{"compound": "a free-standing (100) film of 6 cation layers cut from antipolar orthorhombic (Pbca) Hf0.5Zr0.5O2", "system": "indexed on a 10.0 × 5.2 × 5.1 Å cell, Hf and Zr in alternate planes, bare", "method": "HSE06 on r2SCAN+rVV10 geometries", "remark": "not checked against measurements; the k-mesh can miss a band edge", "bulk-referenced electron affinity (average of the two surfaces) [eV]": 2.98}
{"compound": "suspended 8-cation-layer-thick TiO2 membrane cut parallel to the (100) plane of anatase (I41/amd)", "system": "(2×1) surface cell of 72 Å², 7 HF adsorbed per side", "method": "r2SCAN+rVV10", "remark": "not checked against measurements; some molecules are loosely bound and turn easily; sensitive to the arrangement of H; the k-mesh can miss a band edge", "bulk-referenced electron affinity (average of the two surfaces) [eV]": 5.92}
{"compound": "substrate-free ZrO2 film 5 cation layers thick, cut parallel to the (011) plane of the monoclinic P21/c crystal", "system": "bare surfaces", "method": "HSE06 on r2SCAN+rVV10 geometries", "remark": "not checked against measurements; the k-mesh can miss a band edge", "electron affinity χ referenced to the bulk CBM on the side with the higher vacuum level [eV]": 2.17, "bulk-based EA of the surface with the lower E_vac [eV]": 1.77}
{"compound": "free-standing GeO2(100) thin film (rutile, P42/mnm, 6 cation layers)", "system": "bare surfaces", "method": "HSE06 on r2SCAN+rVV10 geometries", "remark": "not checked against measurements; the k-mesh can miss a band edge", "bulk-referenced electron affinity (average of the two surfaces) [eV]": 5.84}